Computed values

Calculations on Cs2CuSb in Cmcm (temperature: 300, doping: 20) with a relaxation time of 10 fs in r²SCAN with spin-orbit coupling yield a (S²σ)_max for electron doping (CRTA, τ = 10 fs, T = 300 K) of 24.1 μW/(cm K²) and a maximum p-type power factor at room temperature (τ = 10 fs) of 9.5 μW/(cm K²).
With a relaxation time of 10 fs in r²SCAN with spin-orbit coupling, we obtain for antifluorite SnCa2 (temperature: 300, doping: 20) a (S²σ)_max for electron doping (CRTA, τ = 10 fs, T = 300 K) of 7.8 μW/(cm K²) and a maximum p-type power factor at room temperature (τ = 10 fs) of 27.4 μW/(cm K²).
Calculations on BaAg2GeS4 in I-42m (temperature: 300, doping: 20) with a relaxation time of 10 fs in r²SCAN with spin-orbit coupling yield a (S²σ)_max for electron doping (CRTA, τ = 10 fs, T = 300 K) of 2.0 μW/(cm K²) and a maximum p-type power factor at room temperature (τ = 10 fs) of 3.2 μW/(cm K²).
With a relaxation time of 10 fs in r²SCAN with spin-orbit coupling, we obtain for AgPaSe3 in Cmcm (temperature: 300, doping: 20) a (S²σ)_max for electron doping (CRTA, τ = 10 fs, T = 300 K) of 6.0 μW/(cm K²) and a maximum p-type power factor at room temperature (τ = 10 fs) of 4.0 μW/(cm K²).